According to ωB97X-D3(BJ), gaseous InH3 (name: indium trihydride) has a central atom–ligand distance d(In–H) of 1.719 angstrom and a H-In-H bond angle of 120 °.
According to ωB97X-D3(BJ), gaseous InH3(CO) (name: carbonyltrihydridoindium) has a central atom–ligand distance d(In–H) of 1.722 angstrom, an interatomic distance d(In-C) of 2.650 angstrom, an angle between the In–C and In–H bonds of 93 ° and a H-In-H bond angle of 120 °.
At the ωB97X-D3(BJ) level, the bimolecular gas-phase exchange In(CH3)3 + SiH2Cl2 → InH(CH3)2 + SiHCl2CH3 shows a newly formed In–H bond distance in product 1 of 1.74 angstrom, a Mayer bond index for the In-H bond formed in the first product of 0.93, a partial atomic charge (Hirshfeld) on In in product 1 of 0.55 e, a length of the new silicon–carbon bond in the second reaction product of 1.85 angstrom, a Mayer bond index for the Si-C bond formed in the second product of 1.15 and a Hirshfeld atomic charge of Si in the second reaction product of 0.36 e.
At the ωB97X-D3(BJ) level, gaseous InH3(PH3) (name: trihydrido(phosphine)indium) shows a central atom–ligand distance d(In–H) of 1.728 angstrom, an interatomic distance d(In-P) of 2.730 angstrom, a H-In-H bond angle of 119 ° and an angle between the In–H and In–P bonds of 96 °.